Calculated properties

rhombohedral MgSn2As2 (magnesium tin arsenide) (R-3m, rhombohedral)
functional: r²SCAN+rVV10
Drude plasma frequency for E ∥ a: 3.88 eV
ω_p (E ∥ b): 3.88 eV
plasma energy along the c direction: 3.34 eV
maximum plasma frequency over all directions: 3.88 eV

tetragonal intermetallic Mg3Ag2 (I4/mmm, tetragonal)
functional: r²SCAN+rVV10
Drude plasma frequency for E ∥ a: 7.68 eV
ω_p (E ∥ b): 7.68 eV
plasma energy along the c direction: 7.74 eV
maximum plasma frequency over all directions: 7.74 eV

tetragonal Ba3Nb2S7 (barium niobium sulfide) (I4/mmm, tetragonal)
functional: DFT-r2SCAN
Drude plasma frequency for E ∥ a: 3.60 eV
ω_p (E ∥ b): 3.60 eV
plasma energy along the c direction: 0.38 eV

Cu2Sb-type AlGeMn (P4/nmm, tetragonal)
functional: r²SCAN+rVV10
Drude plasma frequency for E ∥ a: 3.58 eV
ω_p (E ∥ b): 3.58 eV
plasma energy along the c direction: 3.69 eV
maximum plasma frequency over all directions: 3.69 eV
majority-spin plasma frequency squared minus minority-spin plasma frequency squared: 5.5 eV²

tetragonal CuIn2Se4 (copper indium selenide) (I-4, tetragonal)
functional: r²SCAN+rVV10
Drude plasma frequency for E ∥ a: 2.58 eV
ω_p (E ∥ b): 2.58 eV
plasma energy along the c direction: 2.54 eV
maximum plasma frequency over all directions: 2.58 eV

tetragonal Ta4MoC4 (tantalum molybdenum carbide) (I4/m, tetragonal)
functional: r²SCAN+rVV10
Drude plasma frequency for E ∥ a: 4.26 eV
ω_p (E ∥ b): 4.26 eV
plasma energy along the c direction: 3.32 eV
maximum plasma frequency over all directions: 4.26 eV

cubic Pd3Pb2S2 (palladium lead sulfide) (I2_13, cubic)
functional: r²SCAN+rVV10
Drude plasma frequency for E ∥ a: 1.85 eV
ω_p (E ∥ b): 1.85 eV
plasma energy along the c direction: 1.85 eV
maximum plasma frequency over all directions: 1.85 eV